Formula, Symmetry, Case, Functional, Result
Ti2Ni2Pd, "C2/m, No. 12", -, PBEsol, mean density of states in a window of roughly ±0.4 eV centred on EF 0.892 states/eV per atom; arithmetic mean of the Voigt and Reuss shear moduli 41.05 GPa; modulus of elasticity (Hill average) 114.3 GPa; highest Γ-point phonon frequency of the simulation cell 297.4 1/cm; mixing enthalpy with respect to C2/m Ti2Ni3 and C2/m Ti2Pd3 24.11 meV per atom; Poisson's ratio (Hill) 0.392
Sc6AlGaSi4, "C2/m, No. 12", +0.8% biaxial strain parallel to (001), r²SCAN, mean density of states in a window of roughly ±0.4 eV centred on EF 0.514 states/eV per atom; energy relative to the unstrained structure 1.874 meV per atom; ⟨σ∥⟩ (tension positive) 1.948 GPa
FeIr3, "P4/mmm, No. 123", -, LDA+SOC, mean density of states in a window of roughly ±0.4 eV centred on EF 1.149 states/eV per atom; largest single-site spin moment (m_max) 1.661 μB; maximum absolute m_orb over all atomic sites 0.090 μB
AgPS, "Pnma, No. 62", at 3 gigapascals, WC, mean density of states in a window of roughly ±0.4 eV centred on EF 0.071 states/eV per atom
Pt2Cu5Ni, "I4/mmm, No. 139", -, PBEsol, mean density of states in a window of roughly ±0.4 eV centred on EF 0.883 states/eV per atom; arithmetic mean of the Voigt and Reuss shear moduli 69.87 GPa; modulus of elasticity (Hill average) 188.4 GPa; highest Γ-point phonon frequency of the simulation cell 261.9 1/cm; mixing enthalpy with respect to Pm-3m PtNi3 and Pm-3m PtCu3 22.98 meV per atom; Poisson's ratio (Hill) 0.348
ScV3B8, P6/mmm, -, WC, mean density of states in a window of roughly ±0.4 eV centred on EF 0.307 states/eV per atom
Ta2Ru3VN6, "P-6m2, No. 187", same cell size and shape as Ta2Nb3VN6, PBEsol, mean density of states in a window of roughly ±0.4 eV centred on EF 0.797 states/eV per atom
Hf2SiAsTe2, "P-4m2, No. 115", -, r²SCAN, mean density of states in a window of roughly ±0.4 eV centred on EF 0.223 states/eV per atom